{"formula": "W₂Mo₂GeSi₇", "sg": "P4mm, tetragonal", "case": "Va_W⁰ (next to 4 Ge and 6 Si), 48-atom cell, μ_i = μ_i(pure element)", "xc": "optPBE-vdW", "remark": "doubtful: it includes the strain energy of another functional's geometry", "formation energy E_f [eV]": 2.51}
{"formula": "Ir₂Cu₃Al₃", "sg": "P3m1, trigonal", "case": "Va_Al⁰ (9-fold site), 32-atom cell, μ_i = μ_i(pure element)", "xc": "vdW-DF2", "remark": "doubtful: it includes the strain energy of another functional's geometry", "formation energy E_f [eV]": 0.71}
{"formula": "BaPd8P2", "sg": "C2/m", "case": "neutral Pd vacancy (site 3 of 4), 33-atom cell, from the pure elements", "xc": "DFT-r2SCAN", "formation energy E_f [eV]": 1.36}
{"formula": "ordered Sn₀.₁₂₅Ge₀.₇₅Si₀.₁₂₅", "sg": "Amm2, orthorhombic", "case": "Va_Ge⁰ (site 3 of 4), 32-atom cell, μ_i = μ_i(pure element)", "xc": "MACE-MPA-0 (machine-learned potential)", "formation energy E_f [eV]": 1.96}
{"formula": "Ag2HgGeS2Se2", "sg": "C2", "case": "neutral S-on-Se antisite, 32-atom cell, from the pure elements", "xc": "DFT (LDA)", "remark": "doubtful: it includes the strain energy of another functional's geometry", "formation energy E_f [eV]": -0.09}
{"formula": "aluminum niobate", "sg": "F-43m, cubic", "case": "Va_Nb⁰, 24-atom cell, μ_i = μ_i(pure element)", "xc": "DFT-HSE06", "remark": "doubtful: it includes the strain energy of another functional's geometry", "formation energy E_f [eV]": 19.75}
{"formula": "MgRhCu₂", "sg": "P4/mmm, tetragonal", "case": "Hᵢ⁰, 32-atom cell, μ_i = μ_i(pure element)", "xc": "DFT-HSE06", "remark": "doubtful: it includes the strain energy of another functional's geometry", "formation energy E_f [eV]": -0.47}
{"formula": "Mn₂Fe₂Co", "sg": "I4/mmm, tetragonal", "case": "Bᵢ⁰, 25-atom cell, μ_i = μ_i(pure element)", "xc": "vdW-DF2", "remark": "doubtful: it includes the strain energy of another functional's geometry", "formation energy E_f [eV]": 1.88}
{"formula": "Hf5NiSb3", "sg": "P63/mcm", "case": "neutral N interstitial, 36-atom cell, from the pure elements", "xc": "DFT-HSE06", "remark": "doubtful: it includes the strain energy of another functional's geometry", "formation energy E_f [eV]": -1.63}
{"formula": "CdZn₂S₂Te", "sg": "P3m1, trigonal", "case": "Liᵢ⁰, 24-atom cell, μ_i = μ_i(pure element)", "xc": "PET-MAD-S 1.6+D3(BJ) (machine-learned potential)", "formation energy E_f [eV]": -0.48}
{"formula": "Zr₆RhSb₂", "sg": "P31m, trigonal", "case": "Va_Zr⁰ (13-fold site), 27-atom cell, μ_i = μ_i(pure element)", "xc": "DFT-PBEsol", "formation energy E_f [eV]": 2.97}
{"formula": "Sr2PtZn3Ga4", "sg": "P-4m2", "case": "neutral Ga vacancy (site 1 of 3), 30-atom cell, from the pure elements", "xc": "DFT-PBEsol", "formation energy E_f [eV]": 1.10}
{"formula": "Hf₂Pt₂AlSb", "sg": "Fdd2, orthorhombic", "case": "Sb_Al⁰, 24-atom cell, μ_i = μ_i(pure element)", "xc": "DFT-HSE06", "remark": "doubtful: it includes the strain energy of another functional's geometry", "formation energy E_f [eV]": 2.12}
{"formula": "TeAs2", "sg": "P-3m1", "case": "neutral Te vacancy (6-fold site), 63-atom cell, Te-rich", "xc": "MS-B86bl", "remark": "doubtful: it includes the strain energy of another functional's geometry", "formation energy E_f [eV]": 1.51}
{"formula": "RuRhCo", "sg": "I4mm, tetragonal", "case": "Va_Ru⁰, 27-atom cell, μ_i = μ_i(pure element)", "xc": "PET-OMat-S (machine-learned potential)", "formation energy E_f [eV]": 1.84}
{"formula": "TeP₂O₆F₂", "sg": "P-3, trigonal", "case": "Oᵢ⁰, 33-atom cell, μ_i = μ_i(pure element)", "xc": "rev-vdW-DF2", "formation energy E_f [eV]": 1.32}